First-principles data

r2SCAN+rVV10 predicts that Y2HfS5 (Cmcm) has an electrons per atom (filled shells, Y 4d) of 1.7, an electrons per atom (filled shells, Hf 5d) of 2.5, an electrons per atom (filled shells, S 3p) of 4.7 and a band centre from the valence band top (filled shells, S 3p) of -2.18 eV.

r2SCAN predicts that Ge2 Rh1 Sc2 (C2/m, No. 12) has an electrons per atom (filled shells, Ge 4p) of 3.1 and a band centre from the Fermi level (filled shells, Ge 4p) of -3.24 eV.

r2SCAN gives La2Rh2Ir5 (R-3m) an electrons per atom (filled shells, La 5d) of 2.2, a band centre from the Fermi level (filled shells, La 5d) of -2.88 eV, an electrons per atom (filled shells, La 4f) of 0.2, a band centre from the Fermi level (filled shells, La 4f) of -1.86 eV, an electrons per atom (filled shells, Rh 4d) of 8.2 and a band centre from the Fermi level (filled shells, Rh 4d) of -2.53 eV.

r2SCAN predicts that GdOF (P4/nmm) has an electrons per atom (filled shells, F 2p) of 5.6 and a band centre from the valence band top (filled shells, F 2p) of -4.04 eV.